First-principles data

When Ag3PO4 (silver phosphate) (Pnma, #62) is calculated with LDA (remark: doubtful: it includes the strain energy of another functional's geometry), the formation energy is -1.24 eV atom⁻¹. Measurements on Ag3PO4 (cubic, P-43n) find a formation enthalpy of -990 kJ/mol (298 K).

We ran revTPSS on HfNbSe6Sr2 (P4/mmm, #123) and found that its formation energy is -1.30 eV atom⁻¹.

When Mo2NbPtTe8 (P2/m, #10) is calculated with PET-OMat-S (machine-learned potential) (remark: doubtful: it includes the strain energy of another functional's geometry), the formation energy is -0.15 eV atom⁻¹.

When Cu3O4Sn (Pc, #7) is calculated with r²SCAN (remark: doubtful: it includes the strain energy of another functional's geometry), the formation energy is -0.83 eV atom⁻¹.

When Al2P2Sr (P63/mmc, #194) is calculated with r²SCAN, the formation energy is -0.86 eV atom⁻¹.

We ran SevenNet-l3i5 (machine-learned potential) on CCrNNb (P4/mmm, #123) and found that its formation energy is -0.35 eV atom⁻¹.

We ran AM05 on Cu6Sn (R-3m, #166) (remark: doubtful: it includes the strain energy of another functional's geometry) and found that its formation energy is 0.03 eV atom⁻¹.

We ran PET-OMat-S (machine-learned potential) on Pd4GeSi (P4/mmm) and found that its formation energy is -0.54 eV atom⁻¹.

When AsHgSb (P3m1, #156) is calculated with HSE06+D3(BJ) (remark: doubtful: it includes the strain energy of another functional's geometry), the formation energy is 0.08 eV atom⁻¹.

We ran r²SCAN on AuBa2BrO2 (R-3m, #166) and found that its formation energy is -2.27 eV atom⁻¹.

When rosiaite-type lead metaantimonate is calculated with rSCAN (remark: doubtful: it includes the strain energy of another functional's geometry), the formation energy is -1.64 eV atom⁻¹.

When Bi2Ga2Te5 (P-3m1, #164) is calculated with optB88-vdW (remark: doubtful: it includes the strain energy of another functional's geometry), the formation energy is -0.21 eV atom⁻¹.

When Hf4ScTl5 (P4/mmm, #123) is calculated with PET-OMat-S (machine-learned potential), the formation energy is 0.05 eV atom⁻¹.

When Hf2InC MAX phase (P63/mmc) is calculated with r²SCAN, the formation energy is -0.87 eV atom⁻¹.

When ReS3SeTi (R3m, #160) is calculated with BEEF-vdW, the formation energy is -0.72 eV atom⁻¹.

When ClISr (C2/m, #12) is calculated with r2SCAN+D3(BJ), the formation energy is -2.54 eV atom⁻¹.